Calculated properties

r²SCAN run on CoH3Lu in #63 finished: average DOS within approximately ±0.4 eV of the Fermi level = 0.211 states/eV per atom
r²SCAN run on Ba3Ga2Ge2 in #71, zinc at the gallium position, 1 in 10 finished: substitution energy E_sub = 0.5 eV